r2SCAN meta-GGA predicts that cubic BaPbSe₂ (Fd3̄m) has a rigidity modulus of 24 GPa and a modulus of elasticity in tension of 61 GPa. r2SCAN meta-GGA predicts that tetragonal FeNi₆Al (P4/mmm) has a rigidity modulus of 106 GPa and a modulus of elasticity in tension of 272 GPa. r2SCAN+D4 predicts that Nd2(C2H10N2)(SO4)4 (P-1) has a rigidity modulus of 21 GPa and a modulus of elasticity in tension of 55 GPa. r2SCAN meta-GGA predicts that MnNb11As2Te14 (Pm) has a rigidity modulus of 33 GPa and a modulus of elasticity in tension of 83 GPa. r2SCAN meta-GGA gives Y2NbVO8 (I-4) a rigidity modulus of 43 GPa and a modulus of elasticity in tension of 117 GPa. r2SCAN+rVV10 predicts that rhombohedral La₅RhTe₄ (R3̄m) has a rigidity modulus of 24 GPa and a modulus of elasticity in tension of 64 GPa. r2SCAN meta-GGA gives V12O19 (P-1) a rigidity modulus of 87 GPa and a modulus of elasticity in tension of 225 GPa. r2SCAN meta-GGA predicts that monoclinic CoNi₃Si₄ (Pm) has a rigidity modulus of 92 GPa and a modulus of elasticity in tension of 237 GPa. In experiments on SrO (Fm-3m), the shear modulus is 58.7 GPa (300 K, Hill average of single-crystal elastic constants) and the Young's modulus is 142.3 GPa (300 K, Hill average of single-crystal elastic constants). r2SCAN meta-GGA predicts that hexagonal strontium monoxide (P6₃/mmc) has a rigidity modulus of 26 GPa and a modulus of elasticity in tension of 70 GPa. r2SCAN meta-GGA gives GaSnI4 (C2/m) a rigidity modulus of 3 GPa and a modulus of elasticity in tension of 9 GPa. r2SCAN+rVV10 gives monoclinic RaB₂O₄ (C2/m) a rigidity modulus of 36 GPa and a modulus of elasticity in tension of 95 GPa. r2SCAN+rVV10 predicts that orthorhombic K₆Ba₆In₅AlP₁₂ (P2₁2₁2) has a rigidity modulus of 13 GPa and a modulus of elasticity in tension of 35 GPa. r2SCAN+rVV10 gives orthorhombic yttrium(III) fluoride (Pnma) a rigidity modulus of 60 GPa and a modulus of elasticity in tension of 156 GPa. r2SCAN meta-GGA gives triclinic Ca₁₅LaHf₁₅AsO₄₈ (P1) a rigidity modulus of 93 GPa and a modulus of elasticity in tension of 233 GPa. r2SCAN+rVV10 gives triclinic AsS₃ (P1) a rigidity modulus of 6 GPa and a modulus of elasticity in tension of 14 GPa. r2SCAN meta-GGA gives orthorhombic Ru₂RhGe₃ (P2₁2₁2₁) a rigidity modulus of 67 GPa and a modulus of elasticity in tension of 177 GPa. r2SCAN+rVV10 predicts that InAlSe2 (I4/mcm) has a rigidity modulus of 27 GPa and a modulus of elasticity in tension of 65 GPa. r2SCAN+rVV10 gives trigonal Sr₆Mg₂Sb₂Te₅ (P3̄m1) a rigidity modulus of 24 GPa and a modulus of elasticity in tension of 61 GPa. r2SCAN meta-GGA predicts that cubic AlTi₃N₄ (Pm3̄m) has a rigidity modulus of 201 GPa and a modulus of elasticity in tension of 489 GPa. r2SCAN meta-GGA predicts that BaCaCo2Si2 (Pmma) has a rigidity modulus of 24 GPa and a modulus of elasticity in tension of 57 GPa. r2SCAN meta-GGA predicts that rhombohedral SrSnAs₂ (R3̄m) has a rigidity modulus of 28 GPa and a modulus of elasticity in tension of 73 GPa. r2SCAN+rVV10 gives Ba3GeO (Pnma) a rigidity modulus of 23 GPa and a modulus of elasticity in tension of 59 GPa. r2SCAN meta-GGA gives rhombohedral La₃SbSe₃ (R3c) a rigidity modulus of 32 GPa and a modulus of elasticity in tension of 82 GPa. r2SCAN meta-GGA predicts that rhombohedral LuSn₂NbO₆ (R3) has a rigidity modulus of 19 GPa and a modulus of elasticity in tension of 47 GPa.